When one He atom in SiN:H (Si-rich, amorphous, H content 13 at.%, model Si52N56H16) (at one cell's bottleneck, in a ring of 9 Si and 5 N atoms, centred 1.33 Å from the nearest atom of the undisturbed glass, closest contact He to H 1.87 Å, at the transition state) is calculated with r2SCAN+rVV10 (remark: the glass is a bond-switching model), the highest harmonic frequency of the guest (host atoms fixed) is 660 cm-1 and the 2nd largest harmonic wavenumber of the guest species with the host immobilized is 350 cm-1.
We ran PBEsol on rescaled r2SCAN geometries on one Ar atom captured by the C monovacancy in tungsten carbide (P-6m2, hexagonal) (remark: not checked against measurements; the small cell strains the interstitial, raising its energy) and found that its common logarithm of the vacancy content per matrix atom that puts half of the Ar in Ar–vacancy complexes at 100 °C is -101.4, its common logarithm of the vacancy content per matrix atom that puts half of the Ar in Ar–vacancy complexes at 400 °C is -56.1 and its common logarithm of the vacancy content per matrix atom that puts half of the Ar in Ar–vacancy complexes at 800 °C is -35.1.
When the combined attack of H3PO4 and H3O⁺ on a Si(CH3)3-NHSiH3 cluster representing SiCN with Si–N bond rupture in aqueous medium (3 further explicit waters, etchant at 1 mol/L, its parts already together, direct path with no adduct) is calculated with r2SCAN-D4/SMD//B3LYP-D4 (remark: this method missed its lab check), the reactant-complex free energy at 25 °C, referenced to the free reactants is -5.1 kJ/mol, the activation free energy with respect to the isolated reactants at 25 °C (Si–N scission with Si–O formation and H transfer) is 24.6 kJ/mol and the ΔG(separated reactants → product complex) at 25 °C is -58.6 kJ/mol.
When a parallel heterobilayer of MgCl2 on HfS2 with AbC AbC stacking (sites lettered from the bottom, anions in capitals, strained to a common lattice) is calculated with rev-vdW-DF2 with spin-orbit coupling (remark: not checked against measurements), the absolute Γ-point VBM position (referenced to the vacuum above) is -6.358 eV, the layer 1 character of the valence-band maximum (bottom layer = 1) is 100 %, the layer 2 character of the valence-band maximum (bottom layer = 1) is 0.00 %, the M-point conduction-band minimum (CBM) measured from the upper-surface vacuum level is -5.239 eV, the layer-resolved CBM weight (layer 1, numbered bottom to top) is 100 % and the layer-resolved CBM weight (layer 2, numbered bottom to top) is 0.00 %.
When Ag substituting for Cu at the Σ5 (310)[001] symmetric tilt grain boundary in θ-CuAl2 (1.1 solute atoms per nm²) is calculated with r2SCAN + Landauer transport (remark: this method missed its lab check on pure metals' clean boundaries; may include another fault beside the boundary; may not be converged), the increase in resistance-area product over the clean boundary is -0.001 fΩ m², the RA product is 0.501 fΩ m², the mean electron reflectance is 31.7 % and the specific Landauer conductance (per unit area) is 0.6323 ×10¹⁵ S/m².
When the monocation [Y(C2H4NO2)2(H2O)4]⁺ in water solution (dodecahedral, singlet, ligand bound by 2 amine N and 2 carboxyl O; ligand, in any protonation state: glycinate) is calculated with ωB97M-V/SMD//B3LYP-D4 with no outer waters, the lowest Y–O(carboxyl) Wiberg bond index is 0.41, the highest WBI among the bonds from Y to the ligand's carboxyl O atoms is 0.42, the minimum WBI(Y–N_amine) is 0.30, the largest Y–N(amine) Wiberg bond index of the ligand is 0.31, the WBI_min(Y–OH2) is 0.28 and the maximum yttrium–water bond order (Wiberg) is 0.31.
We ran DD-PBE0 on HSE06 geometries on a Zn–Y defect pair (Zn_Al–Y_Al) in α-aluminum oxide (charge +2, spin 3/2, about C1 symmetry, nucleus: O with 3 Al at 1.91 to 2.13 Å, with the most spin) (remark: the ground state is unsure) and found that its ¹⁷O Fermi contact term is -18.9 MHz, its anisotropic ¹⁷O hyperfine coupling constant b (A∥ = a + 2b) is -40.3 MHz, its ¹⁷O quadrupole coupling constant is -13.0 MHz and its local spin population from Voronoi analysis is 0.779 electrons.
We ran r2SCAN on r2SCAN+rVV10 geometries on 2H-MoSe2 (space group P63/mmc) with Te replacing 1% of the Se atoms (3.2×10²⁰ cm⁻³) (bulk layered crystal, periodic array of neutral dopants, at the undoped r2SCAN+rVV10 lattice, no spin-orbit coupling) (remark: the same calculation in HSE06 missed its lab check) and found that its theoretical doped-minus-undoped band gap difference using the host-like band edges is -0.007 eV.
We ran PBE0-D3(BJ)//ωB97X-D3(BJ) on the gas-phase protolysis TiI4 + HBr → TiBrI3 + HI (remark: the same calculation in ωB97M-V missed its lab check on transition metals' reaction enthalpies) and found that its heat of reaction ΔH at 298 K is -8.4 kJ/mol.
We ran rev-vdW-DF2 on SiH2Cl2 on Si-terminated IrSi(011) (cell axes b < a < c) pre-covered with 8.9 Cl/nm² (1.57 nm² cell) (remark: this method missed its lab check on clean surfaces; an adsorbed state may be short-lived) and found that its adsorption energy relative to that on the clean surface (positive = destabilized) is 0.12 eV.
We ran TASK on a V_O–2H complex near the Al2O3/GaN(0001) interface (2.7 Å into the amorphous Al2O3 from interface 1, the Ga face, (0001), of GaN against Al2O3) (remark: one site in one model; one charge is only metastable; the passivant doesn't stay bonded at the defect; the defect moves or rebonds away from this site; the same calculation in HSE06 missed its lab check) and found that its (+3/+2) charge transition level above the VBM of GaN is -0.59 eV.
When an Y–Y defect pair (Y_Hf–Y_Hf) in o-hafnia (Pca2_1, orthorhombic) (charge -1, spin 1/2, about C1 symmetry, nucleus: Hf with 7 O at 2.05 to 2.21 Å, 2.12 Å from the atom with the most spin) is calculated with HSE (remark: this charge is never the stable one; the electron may be partly the host's own; the isotropic part lacks core polarization), the ¹⁷⁷Hf principal hyperfine coupling constant (smallest in magnitude) is -17.9 MHz, the ¹⁷⁷Hf HFC principal value A_ii (second largest in magnitude) is -18.2 MHz and the largest-magnitude principal value of the ¹⁷⁷Hf hyperfine tensor is -20.1 MHz.
When the ligand transfer F* + Si(CH3)4 → CH3* + SiF(CH3)3, which hands CH3 to a top Hf atom (originally bonded to 6 F) on HfOF2 in the amorphous phase (1.39 nm² cell) is calculated with rev-vdW-DF2//r2SCAN+rVV10 (remark: not checked against measurements; one site of one small amorphous model), the E_ads of the reactant prior to reaction (more negative = stronger binding) is -0.62 eV, the reaction energy from the separated reactants to the separated products is 0.76 eV, the reaction energy before product desorption, relative to the separated reactants is 0.17 eV and the desorption energy of the volatile product is 0.59 eV.
When the reaction Ir(cod)Cp(g) + 69/4 O2(g) → Ir(s) + 13 CO2(g) + 17/2 H2O(g) (cod: 1,5-cyclooctadiene) is calculated with r2SCAN+rVV10//rev-vdW-DF2 (remark: this method missed its lab check, putting depositions too far uphill), the ZPE-uncorrected reaction energy (electronic energies only) is -71.53 eV, the ΔG_rxn (200 °C, each gas at 1 bar) is -73.23 eV, the ΔG_rxn (300 °C, each gas at 1 bar) is -73.67 eV and the ΔG_rxn (400 °C, each gas at 1 bar) is -74.13 eV.
We ran DD-r2SCAN + one-dimensional multiphonon theory with HSE06 coupling on Al incorporated on the Ge sublattice in argutite (germania) (net spin 1 μB at charge 0 and 0 μB at charge -1) (remark: the carrier changes its orbital on the way; from an extrapolated curve; near or past the s-wave limit, so it only shows fast capture; such values missed their lab check badly, and real capture can be far faster) and found that its hole capture cross section by direct multiphonon emission at 300 K for the defect in charge state -1 is 1.2e-12 cm².
When an O atom (bonded to 3 In at 2.10 to 2.14 Å) in amorphous 3:1:1 indium-gallium-zinc oxide (defect-free, quenched sample 8) is calculated with r²SCAN (remark: such values missed their lab check; a learned potential made the glass), the ¹⁷O C_Q is 4.42 MHz and the η_Q is 0.47.
We ran optB86b-vdW on monolayer H-WTe2 on a polar α-In2Se3-type Ga2S3 monolayer (1×1 on 1×1 cells, the polar layer strained to fit, as the polar layer's dipole switches from away from H-WTe2 to toward it) (remark: not checked against measurements; rough, as the gap is nearly or fully closed; sensitive to the choice of valence shells) and found that its energy difference per unit area (final minus initial) is 1.80 meV/Å^2.
We ran DD-PBE0 on HSE06 geometries on a N–Hf defect pair (N_O–Hf_Zr) in m-zirconium dioxide (charge 0, spin 1/2, on the O site with 3 Zr at a mean 2.09 Å, about C1 symmetry, nucleus: Zr with 6 O at 2.04 to 2.27 Å and 1 N at 2.20 Å, 2.2 Å from the atom with the most spin) (remark: this charge is never the stable one) and found that its quadrupolar coupling constant of ⁹¹Zr is -28.5 MHz and its local spin population from Voronoi analysis is -0.007 electrons.
When the aqueous cleavage of the Si-O bond of Si(OH)3-OPO(OH)2 (a cluster model of phosphosilicate glass) by H2F3⁻ (3 further explicit waters, etchant at 1 mol/L, associative path) is calculated with ωB97M-V/C-PCM//B3LYP-D4 (remark: this method missed its lab check; the change with temperature is unreliable), the decadic logarithm of the Eyring–Polanyi rate per bond in s⁻¹ at 80 °C with etchant at 1 mol dm⁻³ is 6.6.
When a free-standing (110) film of 9 cation layers cut from rock salt (Fm-3m) GaN (bare) is calculated with r2SCAN on r2SCAN+rVV10 geometries (remark: not checked against measurements; unsure, as the film's gap is nearly or fully closed in r2SCAN+rVV10; it may have no barrier to the lower form; only metastable), the surface energy per unit area (mean of both faces) is 2.06 J m⁻², the energy relative to bulk wurtzite (P63mc) is 1289.0 meV per cation and the magnitude of the vacuum-level step across the film is 0.01 eV.
We ran r2SCAN+rVV10 on germanium and titanium co-doped ZrO2, antipolar orthorhombic phase (Pbca), at 3.12% and 3.12% of cation sites, respectively (stress-free, one quasi-random Zr30GeTiO64 cell) (remark: not checked against measurements) and found that its min(a_pc, b_pc, c_pc) is 5.018 angstrom, its intermediate pseudocubic lattice parameter is 5.067 angstrom and its longest cell edge in the pseudocubic setting is 5.235 angstrom.
We ran rev-vdW-DF2 on a 5-atom platinum cluster supported on β-Si3N4(10-10) bearing 4.5 NH2 and 4.5 NH per square nanometre (lowest form found, unreacted with the surface) (remark: the same calculation in r2SCAN+rVV10 missed its lab check; an atom lies within the surface; may include a change of the surface itself; a lower flat form between the capping groups may have been missed; rests on an intact structure that is metastable against reacting with the surface; the flat form isn't level) and found that its adatom detachment energy (one atom, final state an isolated adatom) is 1.91 eV.
When the combined attack of H3PO4 and H3O⁺ on a Si(OSiH3)(OH)2-OSiH3 cluster representing SiO2 with Si–O bond rupture in aqueous medium (3 further explicit waters, etchant at 1 mol/L, its parts already together, associative path) is calculated with r2SCAN-D4/SMD//B3LYP-D4 (remark: this method missed its lab check), the reactant-complex free energy at 25 °C, referenced to the free reactants is 24.2 kJ/mol, the ΔG‡(TS1) vs. separated reactants (Si–O formation, 25 °C) is 69.9 kJ/mol, the Gibbs free energy of the first intermediate (adduct) relative to the separated reactants at 25 °C is 58.4 kJ/mol, the G(TS2) − G(separated reactants) for H transfer at 25 °C is 66.3 kJ/mol, the Gibbs free energy change from the separated reactants to the second intermediate, an adduct, at 25 °C is 70.7 kJ/mol and the ΔG(separated reactants → product complex) at 25 °C is 40.4 kJ/mol.
We ran r²SCAN on B at the coincidence boundary between Ir (111) and TiN (001) (most stable interstitial site, one solute atom per 1.02 nm², matched at 16:11 surface cells, rotated by 4.3°, TiN strained by 3.6% and 0.3%) (remark: not checked against measurements; an idealized interface, with no sites tried inside the TiN) and found that its E_seg vs. interstitial solute in bulk Ir (E_seg < 0: segregation favored) is -2.46 eV.
When a Cl atom (bonded to W, and to 2 Mo of the surface) of intact adsorbed WOCl4 on bare Mo(110) surface (coverage 0.89 per nm²) is calculated with r2SCAN ΔSCF on r2SCAN+rVV10 geometries (remark: not checked against measurements; partly dissociated, with a bond stretched by over 18%; at best metastable, as a reacted form is lower), the Cl 2p3/2 binding energy shift relative to Cl bonded to W in gas-phase WOCl4 (work function of the adsorbate-free surface added) is -2.29 eV, the Cl 2p3/2 BE shift, initial-state part (adsorbate-free surface WF added, reference: Cl bonded to W in gas-phase WOCl4) is 0.30 eV and the electronic relaxation part of the work-function-corrected chlorine 2p3/2 XPS shift vs. Cl attached to W in WOCl4 vapour (Φ of the adsorbate-free surface added) is -2.59 eV.
When the reaction Al-O + HF → Al-F + H-O of one molecule with one Al-O bond in glassy LaAlO3 (at one 1.77 Å bond picked as typical, with the attacked Al bonded to 4 O, and the leaving O to 1 Al and 3 La at angles of 98°, 101° and 139° to the bond) is calculated with r2SCAN+rVV10 (remark: a learned potential made the glass; other bonds change too; the molecule falls apart with no barrier; the attacked bond doesn't fully break; includes a lasting rearrangement of the glass), the ΔE_ZPE for the reaction (starting from the free gas and the empty glass) is 0.11 eV.
We ran r2SCAN-D4/SMD//B3LYP-D4 on aqueous-phase rupture of the Si–Ge linkage in Si(OH)3-GeH3, a cluster mimicking SiGe, by OH⁻ in the presence of N(CH3)4⁺ (3 further explicit waters, etchant at 1 mol/L, its parts already together, associative path) (remark: this method missed its lab check; ωB97M-V's barriers for Ge and SiGe are far above those from measured etch rates) and found that its largest free energy barrier at 25 °C measured from the reactants or any preceding minimum is 60.0 kJ/mol and its log10(k_Eyring/s⁻¹) per bond at 25 °C with 1 mol/L pre-associated etchant is 2.3.
When an N dangling bond (backed by two Si) near the interface of Si3N4 on Si(001) (3.0 Å into the amorphous Si3N4 from interface 1, total charge 0, reaction: N-H + H′2 → N-H′ + HH′) is calculated with HISS + transition-state theory with a kT/h prefactor (remark: one path at one site in one model; the products have a lower arrangement; not checked against measurements), the log10 k_−1 (k_−1 in s⁻¹, reverse step, ZPE-corrected) at 125 °C is -9.0 and the log10 k_−1 (k_−1 in s⁻¹, reverse step, ZPE-corrected) at 400 °C is 0.2.
We ran ωB97M-V/C-PCM//B3LYP-D4 on Si-O bond breaking by H2F3⁻ in the water-solvated Si(OSiH3)2(CH3)-OSiH3 cluster model of a low-permittivity organosilicate (3 further explicit waters, etchant at 1 mol/L, associative path) (remark: this method missed its lab check) and found that its ΔG_IM relative to the sum of the isolated reactants (adduct intermediate, T = 25 °C) is 63.1 kJ/mol.
We ran HSE06 on r2SCAN geometries on an O atom (bonded to 2 In and 1 Ga; 3.62 Å from the defect) at an O vacancy (charge 0; the missing O was bonded to 3 In; nearest metals In at 1.9 Å, In at 1.9 Å, In at 2.5 Å, In at 3.0 Å and Ga at 3.4 Å) in amorphous 3:2:1 indium-gallium-zinc oxide (remark: such values missed their lab check; a learned potential made the glass) and found that its ¹⁷O C_Q is 5.67 MHz.
When 1L SiGeSeTe (SnS-type, top Si/Se, bottom Ge/Te) (relaxed from a polar start) is calculated with DFT-LDA (remark: not checked against measurements; the polarization's branch is taken from another method; another form is lower than the polar one), the in-plane polarization P_2D is 367 pC/m and the Z_eff per metal atom over its polar displacement is 6.2 e.
When an ordered monolayer of the thiol C12H26S (R-SH → RS* + ½ H2, R = dodecyl) on bare Ru(10-10) (3.49 molecules per nm², 2 per cell) is calculated with rev-vdW-DF2 (remark: this kind of calculation missed its lab check; such changes were mostly too negative), the work function shift relative to the uncoated surface is -1.41 eV.